Calculated properties

C substituting for N neighboring Zr substituting for Al in AlN (charge -1, spin 1/2, about Cs symmetry, nucleus: Al with 4 N at 1.87 to 1.93 Å, 2.91 Å from the atom with the most spin, mean of 2 alike) was studied in PBEsol on HSE06 geometries, where its aluminum-27 nuclear quadrupole coupling eQV_zz/h equals -2.74 MHz and its integrated spin magnetization in the atom's Voronoi volume equals 0.049 electrons.
Re substituting for Al in corundum (Al2O3) (charge -1, spin 1/2, about C1 symmetry, nucleus: Al with 6 O at 1.81 to 1.98 Å, 3.47 Å from the atom with the most spin) was studied in hybrid DFT (HSE06), where its aluminum-27 nuclear quadrupole coupling eQV_zz/h equals -4.25 MHz, its asymmetry parameter η equals 0.52, its integrated spin magnetization in the atom's Voronoi volume equals 0.003 electrons, its Ns↑ − Ns↓ in the atom's PAW sphere equals 0.001 electrons, its p-orbital spin population in the atom's PAW sphere equals 0.001 electrons and its atomic d spin population ρd (PAW sphere) equals 0.001 electrons.